Calculations on Sm16AsS15 [Pmmm, orthorhombic] with DFT (PBEsol) yield a f-electron excitation energy to the unoccupied bands in the Hubbard-I approximation of 6.2 eV.